Calculated properties

BeRbF₃ (space group P2₁2₁2₁) | PBEsol | mean electron mass 0.57 m_e
Ca3Y3As2PS3 (space group Cm) | HSE06 (remark: doubtful) | mean electron mass 0.30 m_e
HgPF6Br (space group P1) | GLLB-SC | mean electron mass 0.50 m_e
AuN2Se (space group P-1) | r²SCAN+D3(BJ) (remark: doubtful) | mean electron mass 0.87 m_e